Simulation summary

HSE06 gives a F atom occupying a Se lattice site (FSe) in CdI2-type hafnium diselenide a transition level above valence band (+1/0) of 1.16 eV and a transition level below conduction band (+1/0) of 0.01 eV.

HSE06 gives a Zr–vacancy defect pair (ZrHf–VHf) in monoclinic hafnium oxide (P2_1/c, #14) (remark: the host may rearrange around Zr_Hf–v_Hf(-1); Zr_Hf–v_Hf(-4) may not be converged) a transition level above valence band (-1/-4) of 2.08 eV and a transition level below conduction band (-1/-4) of 3.61 eV.

r²SCAN gives a (1 0 0)-oriented B2 W0.5Mo0.5 surface (Mo-terminated, with W beneath) a work function of 3.80 eV.

HSE06 gives S on Sn's site in 2H-SnS2 (P-3m1) (remark: further charges may be stable) an emission width at 300 K (electron capture at charge +1) of 0.36 eV.

r2SCAN with HSE06 band edges predicts that a Zr atom occupying a Tb lattice site (ZrTb) in tetragonal TbBi2O4Br (P4/mmm, #123) (remark: 4f levels left out) has a transition level above valence band (+1/0) of 2.27 eV and a transition level below conduction band (+1/0) of 0.01 eV.

r²SCAN predicts that a (0001)-oriented CaCu5-type YCo5 surface (terminated by 3 Co, with YCo2 beneath) has a work function of 4.44 eV.

r2SCAN+rVV10 gives a (1 1 -1)-oriented monoclinic ordered AgIn0.5Ga0.5TeSe surface (C2, #5) (Te-terminated, with Ga beneath and, on the other side, Ag-terminated, with Se beneath) a mean surface energy of 0.45 J/m² and a mean tensile surface stress averaged over directions of 0.1 N/m.

r²SCAN gives a (0 1 0)-oriented orthorhombic Ba3Ag surface (Cmcm, #63) (Ba-terminated, with 2 Ba beneath) a tensile surface stress averaged over directions of 0.1 N/m.

r²SCAN gives a (1 0 2)-oriented tetragonal YScIr2 surface (P4/mmm, #123) (Ir-terminated, with YSc beneath) a work function of 3.93 eV.

HSE06 gives diffusion of interstitial Sn in gallium antimonide (GaSb) (zinc-blende, charge state +2) a migration barrier (in all three dimensions) of 1.52 eV.

r²SCAN predicts that a (0 0 1)-oriented orthorhombic Ag3SeF2 surface (Immm, #71) (terminated by half a plane of AgSe, with AgF beneath) has a tensile surface stress averaged over directions of 1.0 N/m.

HSE06 predicts that a selenium–tungsten divacancy (VSe–VW) in 2H-tungsten diselenide (remark: a lower state of v_Se–v_W(-1) may be missing; the host may rearrange around v_Se–v_W(-2)) has a transition level above valence band (-1/-2) of 1.30 eV and a transition level below conduction band (-1/-2) of 0.15 eV.